boundary diffusion of Cl in hcp Ru along the (11-21)[1-100] symmetric tilt boundary
functional: DFT-PBEsol
remark: the same calculation in r2SCAN missed its lab check
substitutional Cl energy relative to the most stable Cl site there: 0.00 eV
energy of the Cl_Ru–v_Ru pair above the most favourable Cl configuration there: 0.99 eV
relative stability of the Cl interstitial/interstitialcy (energy above the lowest-energy Cl state there): 2.83 eV